Calculated properties

Ga3Al2Bi3Sb2 in C2, #5, +1.6% biaxial strain in the (001) plane by SevenNet-l3i5 (machine-learned potential) -> softest optical mode frequency at q = 0 (negative if unstable) 47.95 cm⁻¹
AuSnSb2 in Cmmm by HISS -> mean atomic volume 25 A^3/atom
Be2Zn3Se4Te in R3m, #160, -3% biaxial strain in the (11-20) plane by hybrid DFT (HSE06) -> mean atomic volume 21 A^3/atom
rocksalt zirconium mononitride in Fm-3m, #225, +1.5% biaxial strain in the (111) plane by HSEsol -> density of states N(E) averaged over approximately EF ± 0.2 eV 0.279 states/eV per atom, mean magnitude of the group velocity on the Fermi surface 11.75 10⁵ m/s
SrZnPdGe2 in I-4m2 by BLYP -> E_form -0.5 eV per atom
MgZrZnSn in Pmmm by r2SCAN+D3(BJ)-ATM -> mean atomic volume 19 A^3/atom
ordered Ba0.5Sr0.5SeO3 in R-3, #148 by DFT (LDA) -> mean atomic volume 17 A^3/atom
SrGa3 in R-3m by PET-OMat-S (machine-learned potential) -> Hill-averaged shear modulus GH 15.35 GPa, polycrystalline Young's modulus (Hill) 39.48 GPa, elastic tensor component C11 65.52 GPa, elastic tensor component C12 35.33 GPa, elastic tensor component C13 11.11 GPa, elastic tensor component C33 44.88 GPa